First-principles data

r²SCAN+rVV10 predicts that TaMo2O6 in P42/mnm has a maximum local magnetic moment of 0.98 Bohr magnetons, a volume magnetization μ_0M of 0.00 T, an absolute DOS spin polarization at E_F of 0.00 % and an energetic preference for ferromagnetism over the lowest-lying alternative ordering of -82 meV per magnetic atom.
r2SCAN meta-GGA gives AgSiYb in P-62m, hexagonal (remark: the magnetic order is undecided) a maximum local magnetic moment of 0.40 Bohr magnetons, a volume magnetization μ_0M of 0.09 T, an absolute DOS spin polarization at E_F of 73 % and an energetic preference for ferromagnetism over the lowest-lying alternative ordering of 0.0 meV per magnetic atom.
r²SCAN+U predicts that ZnFeF4 in Cmmm has a maximum local magnetic moment of 3.47 Bohr magnetons, a volume magnetization μ_0M of 0.00 T and an energetic preference for ferromagnetism over the lowest-lying alternative ordering of -1 meV per magnetic atom.
r2SCAN meta-GGA predicts that Nb2Mn3Al in P63/mmc has a maximum local magnetic moment of 2.85 Bohr magnetons, a volume magnetization μ_0M of 0.00 T, an absolute DOS spin polarization at E_F of 0.00 % and an energetic preference for ferromagnetism over the lowest-lying alternative ordering of -185 meV per magnetic atom.
r2SCAN meta-GGA gives Ce₂Ge₃In₃ in Pmmm, orthorhombic a maximum local magnetic moment of 0.80 Bohr magnetons, a volume magnetization μ_0M of 0.00 T, an absolute DOS spin polarization at E_F of 0.00 % and an energetic preference for ferromagnetism over the lowest-lying alternative ordering of -8 meV per magnetic atom.
r2SCAN meta-GGA predicts that EuBr2 in Fm-3m has a maximum local magnetic moment of 6.94 Bohr magnetons, a volume magnetization μ_0M of 0.82 T and an energetic preference for ferromagnetism over the lowest-lying alternative ordering of 2 meV per magnetic atom.
r2SCAN meta-GGA gives Li4BiFeTe2O12 in P1 a maximum local magnetic moment of 3.88 Bohr magnetons, a volume magnetization μ_0M of 0.00 T and an energetic preference for ferromagnetism over the lowest-lying alternative ordering of -18 meV per magnetic atom.
r2SCAN meta-GGA predicts that FeCo4Al in P3m1 has a maximum local magnetic moment of 2.99 Bohr magnetons, a volume magnetization μ_0M of 1.66 T, an absolute DOS spin polarization at E_F of 57 % and an energetic preference for ferromagnetism over the lowest-lying alternative ordering of 97 meV per magnetic atom.
r²SCAN+rVV10 gives CoS₆Ta₃ in P6₃22, hexagonal a maximum local magnetic moment of 2.04 Bohr magnetons, a volume magnetization μ_0M of 0.00 T, an absolute DOS spin polarization at E_F of 0.00 % and an energetic preference for ferromagnetism over the lowest-lying alternative ordering of -8 meV per magnetic atom.
r²SCAN+U predicts that As₄Ni₃O₁₆Zn₃ in P2₁/c, monoclinic has a maximum local magnetic moment of 1.70 Bohr magnetons, a volume magnetization μ_0M of 0.00 T and an energetic preference for ferromagnetism over the lowest-lying alternative ordering of -2 meV per magnetic atom.
r²SCAN+U predicts that Ba₄CaCu₂F₂₈V₄ in C2, monoclinic (remark: the magnetic order is undecided) has a maximum local magnetic moment of 1.50 Bohr magnetons, a volume magnetization μ_0M of 0.08 T and an energetic preference for ferromagnetism over the lowest-lying alternative ordering of -16 meV per magnetic atom.
r²SCAN+U predicts that FeMgMnO₆Ta in R3, rhombohedral has a maximum local magnetic moment of 4.16 Bohr magnetons, a volume magnetization μ_0M of 0.00 T and an energetic preference for ferromagnetism over the lowest-lying alternative ordering of -15 meV per magnetic atom.
r2SCAN meta-GGA gives Ti3Ge in Cmcm (remark: the magnetic order is undecided) a maximum local magnetic moment of 0.76 Bohr magnetons, a volume magnetization μ_0M of 0.00 T, an absolute DOS spin polarization at E_F of 0.00 % and an energetic preference for ferromagnetism over the lowest-lying alternative ordering of -1 meV per magnetic atom.
r²SCAN+U predicts that NiGeO3 in R-3 has a maximum local magnetic moment of 1.70 Bohr magnetons, a volume magnetization μ_0M of 0.00 T and an energetic preference for ferromagnetism over the lowest-lying alternative ordering of -3 meV per magnetic atom.
r2SCAN meta-GGA predicts that Al₂Cr₃Mn in P4mm, tetragonal has a maximum local magnetic moment of 3.32 Bohr magnetons, a volume magnetization μ_0M of 0.09 T and an absolute DOS spin polarization at E_F of 7 %.
r²SCAN+U gives Ti2VO5 in P21/m (remark: the magnetic order is undecided) a maximum local magnetic moment of 1.50 Bohr magnetons, a volume magnetization μ_0M of 0.00 T and an energetic preference for ferromagnetism over the lowest-lying alternative ordering of -0.1 meV per magnetic atom.